DFT results

Compound; Symmetry; Method; Remark; Top optical phonon [cm-1]
BaMgMo2O8; P-3m1, #164; DFT-r2SCAN; without LO-TO splitting; 967